Calculations on La3PSe6 (Cmc21) with r2SCAN+rVV10 yield an EFG tensor eigenvalue Vzz for P of -6.87 ×10²¹ V/m² and an electric field gradient asymmetry η at the phosphorus nucleus of 0.16.
Calculations on Mn₂HfTaO₈ (Cmmm) with r2SCAN+U yield an average QTAIM atomic volume of Mn of 7.4 Å^3, an average QTAIM atomic volume of Hf of 9.8 Å^3, an average QTAIM atomic volume of Ta of 8.9 Å^3 and an average QTAIM atomic volume of O of 12.4 Å^3.
Calculations on HfTi₂AlC (P4/mmm) with r²SCAN yield a g(EF) of 0.68 per eV per atom.
Calculations on NbV₅Mn₆ (Cmmm) with r²SCAN yield a dNN(V–Mn) of 2.57 Å and a dNN(Nb–Mn) of 2.62 Å.
With r²SCAN, we obtain for Y2Pd2Bi (P4/mbm) an EFG tensor eigenvalue Vzz for Bi of 6.48 ×10²¹ V/m², an electric field gradient asymmetry η at the bismuth nucleus of 0.00, a Bi NQCC (absolute value) of 66.2 MHz and a highest pure quadrupole resonance frequency of bismuth of 11.0 MHz.
Calculations on TiCrC (P6̄2m) with r²SCAN yield an average QTAIM atomic volume of Ti of 8.7 Å^3, an average QTAIM atomic volume of Cr of 10.4 Å^3 and an average QTAIM atomic volume of C of 11.3 Å^3.
Calculations on ScHfNi₂Ga₄ (Amm2) with r²SCAN yield a Hf NQCC (absolute value) of 919 MHz and a highest pure quadrupole resonance frequency of hafnium of 194 MHz.
With r²SCAN, we obtain for Rh₅CuAl₆ (Immm) a cell volume per atom of 13.2 Å³/atom.
With r²SCAN, we obtain for Y2Ni4CuAs3 (P-4m2) an ε′(633 nm) of -0.44 and an ε2 at 633 nm of 12.
Calculations on Sr₃Pd₂Al₃ (Pnma) with r²SCAN yield a mean net atomic charge of Sr from Bader analysis of 1.29 e, a mean net atomic charge of Pd from Bader analysis of -2.27 e and a mean net atomic charge of Al from Bader analysis of 0.23 e.
Calculations on C₁₂H₂₈Cs₂MgN₁₂O₂₂ (P1̄) with r2SCAN+rVV10 yield a per-atom electron population of the occupied Cs(5p) states of 6.0, an occupied Cs 5p band center relative to the valence band maximum of -5.21 eV, a per-atom electron population of the occupied C(2p) states of 1.8, an occupied C 2p band center relative to the valence band maximum of -6.30 eV, a per-atom electron population of the occupied O(2p) states of 4.9 and an occupied O 2p band center relative to the valence band maximum of -2.86 eV.
Calculations on Ag₅Zn₂Ga₂ (P1̄) with r²SCAN (remark: metallic, and in good metals electrons carry most of the heat) yield a ratio of bulk modulus to shear modulus of 7.64, a compressional wave velocity of 3.36 km s⁻¹, a transverse sound velocity of 1.12 km s⁻¹, an average sound speed v_avg of 1.27 km s⁻¹, a Debye temperature θD of 149 K and an amorphous limit of the lattice thermal conductivity of 0.48 W/(m·K).
Calculations on TiV₆W (Amm2) with r²SCAN yield an elastic shear modulus of 55.4 GPa, a Young's modulus (Y) of 149 GPa, a ν of 0.34, a ρ of 7.80 g cm⁻³, a bulk modulus B of 157 GPa and an elastic anisotropy index Aᵁ of 0.11.
With r²SCAN, we obtain for HfNi₂B₄ (Immm) a g(EF) of 0.40 per eV per atom.
With r2SCAN+U, we obtain for Fe₅O₂F₈ (P2₁/c) a m*h,b of 19 m_0 and a hole mass parallel to the c-axis of 50 m_0.
Calculations on Ta2WTe6 (C2/m) with r2SCAN+rVV10 yield an intraband plasma frequency of 1.55 eV, a √⟨v_F²⟩ of 3.14 ×10⁵ m/s, a bulk resistivity × electron mean free path of 68.3 ×10⁻¹⁶ Ω m², a minimum unscreened plasma frequency of 1.14 eV, a largest principal plasma frequency of 2.11 eV and a product of resistivity and electron mean free path along the most favourable axis of 39.5 ×10⁻¹⁶ Ω m².
With r2SCAN+U, we obtain for Ba5Mo2O10 (Cc) a mean net atomic charge of Ba from Bader analysis of 1.57 e, a mean net atomic charge of Mo from Bader analysis of 2.56 e and a mean net atomic charge of O from Bader analysis of -1.29 e.
With r²SCAN, we obtain for K₃Ta₃O₆(BO₃)₂ (P6̄2m) an EFG tensor eigenvalue Vzz for K of 1.97 ×10²¹ V/m², an electric field gradient asymmetry η at the potassium nucleus of 0.48, a K NQCC (absolute value) of 2.87 MHz, a highest pure quadrupole resonance frequency of potassium of 1.49 MHz, an EFG tensor eigenvalue Vzz for Ta of -13.2 ×10²¹ V/m² and an electric field gradient asymmetry η at the tantalum nucleus of 0.05.
With r²SCAN, we obtain for LiHgNpO₅ (C2/c) an average QTAIM atomic volume of Li of 3.3 Å^3, an average QTAIM atomic volume of Hg of 23.2 Å^3, an average QTAIM atomic volume of Np of 13.3 Å^3 and an average QTAIM atomic volume of O of 15.8 Å^3.
With r²SCAN, we obtain for ScNb₆Sn₅ (R3̄m) a per-atom electron population of the occupied Sc(3d) states of 1.8, a band center ε_3d − EF of occupied Sc states of -1.57 eV, a per-atom electron population of the occupied Nb(4d) states of 4.3, a band center ε_4d − EF of occupied Nb states of -2.05 eV, a per-atom electron population of the occupied Sn(5s) states of 1.3 and a band center ε_5s − EF of occupied Sn states of -7.85 eV.
Calculations on LaFe₂GeN (Cmcm) with r²SCAN yield a g(EF) of 0.066 per eV per atom.
With r²SCAN, we obtain for NbMn2Al5 (I4/mmm) an intraband plasma frequency of 2.93 eV, a √⟨v_F²⟩ of 3.41 ×10⁵ m/s, a bulk resistivity × electron mean free path of 21.7 ×10⁻¹⁶ Ω m², a minimum unscreened plasma frequency of 2.53 eV, a largest principal plasma frequency of 3.12 eV and a product of resistivity and electron mean free path along the most favourable axis of 19.6 ×10⁻¹⁶ Ω m².
Calculations on V₆MnGe (Pm3̄) with r²SCAN yield an ε′(633 nm) of -6.2 and an ε2 at 633 nm of 29.
With r²SCAN, we obtain for La₈NiAl₂ (C2/m) an imaginary dielectric function ε2 (interband only) at 0.5 eV of 79, an imaginary dielectric function ε2 (interband only) at 0.75 eV of 58, an imaginary dielectric function ε2 (interband only) at 1 eV of 46, an imaginary dielectric function ε2 (interband only) at 1.25 eV of 38, an imaginary dielectric function ε2 (interband only) at 1.5 eV of 34 and an imaginary dielectric function ε2 (interband only) at 2 eV of 26.